DFT results

formula	space group	case	method	remark	result
amorphous InGaZnO4	-	Zn atom (bonded to 4 O; 2.53 Å from the defect) at interstitial H (charge +1; as a hydroxyl; nearest metals Zn at 2.5 Å, In at 2.6 Å, Ga at 3.0 Å, In at 3.0 Å and In at 3.2 Å)	LAK on r2SCAN geometries	such values missed their lab check; a learned potential made the glass; includes a lasting rearrangement of the glass	quadrupole coupling C_Q of ⁶⁷Zn 27.0 MHz
free-standing (100) slab of antipolar orthorhombic (Pbca) Hf0.5Zr0.5O2 with 6 cation layers	-	10.0 x 5.2 x 5.1 Å reference cell for hkl, interleaved Hf and Zr planes, top and bottom surfaces each with 2 H2O adsorbed per 27 Å² cell	HSE06 on r2SCAN+rVV10 geometries	not checked against measurements; sensitive to the arrangement of H	magnitude of the difference between its faces' vacuum levels 0.00 eV; change in ionisation energy from the bare film (from the bulk band edge, mean of both faces) -0.45 eV
the gas-phase dissociation c-C5HF7⁺ → C5F7 (SMILES FC1=[C]C(F)(F)C(F)(F)C1(F)F) + H⁺	-	parent molecule: 1,3,3,4,4,5,5-heptafluorocyclopentene	ωB97M-V//ωB97X-D3(BJ)	not checked against measurements	dissociation energy at 0 K 7.43 eV
elementary step CH3C(CH3)C(CH3)CH3* + * → CH3C(CH2)C(CH3)CH3* + H* on RuAl(100) with Al termination	-	-	rev-vdW-DF2	-	C-H distance in the transition state (breaking bond) 1.67 Å; magnitude of the transition state's imaginary frequency (rigid slab) 731 cm-1; net Bader charge on the adsorbate in the transition state -1.51 e; zero-point correction to the forward barrier -0.13 eV
amorphous HfO2 surface with OH at an areal density of 6.7 nm⁻²	-	Cl atom (bonded to Mo; accepting an H bond from O) of intact adsorbed MoOCl4, surface coverage 0.84 nm⁻²	HSE06 ΔSCF on r2SCAN+rVV10 geometries	its lab check passed, but had no case like this; one small patch, and a learned potential made the glass; at best metastable, as a reacted form is lower; a bond of the surface opens	core-level Cl 2p3/2 binding energy (from the vacuum level of the adsorbate-free surface, calibrated to one measured line) 202.73 eV
3C-SiC	F-43m	Te on C's site	DFT-HSE06	a less sure level; may be too deep	transition level above valence band (+2/+1) 1.87 eV; transition level below conduction band (+2/+1) 0.36 eV; transition level above valence band (+1/0) 2.17 eV; transition level below conduction band (+1/0) 0.06 eV
diamond (C)	-	Li_C defect, net charge +1, 2 unpaired e⁻, Li relaxes away from the ideal site, 1E20 defects/cc, no scattering by free electrons or holes	PBEsol (partly with r2SCAN force constants) + T-matrix and Boltzmann transport	the same calculation in r2SCAN missed its lab check on dopants that give free carriers; leaves out scattering by the defect's spin or reorientation; from a small supercell, whose images affect the defect strongly; rough, as a distortion around the defect is nearly unstable	mean phonon-defect scattering rate from the force-constant change alone (4 THz) 0.84 ns⁻¹; mean phonon-defect scattering rate from the force-constant change alone (6 THz) 29 ns⁻¹; mean phonon-defect scattering rate from the force-constant change alone (8 THz) 32 ns⁻¹; mean phonon-defect scattering rate from the force-constant change alone (12 THz) 140 ns⁻¹; mean phonon-defect scattering rate from the force-constant change alone (16 THz) 150 ns⁻¹; mean phonon-defect scattering rate from the force-constant change alone (24 THz) 120 ns⁻¹
a-SiO2 slab with 4.1 surface OH per nm²	-	reaction [C2H3O2]* + Ru(acac)2(CO)2 → [C2H3O2]Ru(acac)2(CO)* + CO (Ru(acac)2(CO)2 = bis(acetylacetonato)dicarbonylruthenium) at a full inhibitor layer of acetic acid (bound by AcOH + OH* → C2H3O2* + H2O; 3.4 per nm²), in-plane cell area 1.45 nm²	ωB97M-V//r2SCAN+rVV10	not checked against measurements; an unconfirmed saddle; crowded by its periodic images; one patch of a glass that a learned potential made; the slab has a lower form	activation barrier (from the adsorbed state) 2.11 eV